When a neutral missing vanadium atom (Va_V) (site 2 of 2) in V2WTa2C5 (R3m) (40-atom supercell) is calculated with r2SCAN+rVV10 (remark: doubtful: the cells may differ in a second way, such as a distortion that only some of them made, so their differences needn't come from the stated change), the density of states within about 0.4 eV of the Fermi level is 0.376 states/eV per atom.
When Ti5Ir6Zn (C2/m) is calculated with DFT-PBEsol, the density of states within about 0.4 eV of the Fermi level is 0.673 states/eV per atom.
We ran DFT-r2SCAN on substitutional Ag on the Mn site (Ag_Mn) (11-fold site) in Mn2Ge (P6_3/mmc) (4.17% Ag doping) and found that its density of states within about 0.4 eV of the Fermi level is 0.564 states/eV per atom, its spin polarisation near the Fermi level is -31.41 %, its net spin moment of the cell is 76.98 μB and its largest spin moment on one atom is 3.679 μB.
We ran r2SCAN+SOC on Mg substituting for S (site 1 of 3) in Cu2C3S3 (P-1) (1 in 12) and found that its density of states within about 0.4 eV of the Fermi level is 0.149 states/eV per atom.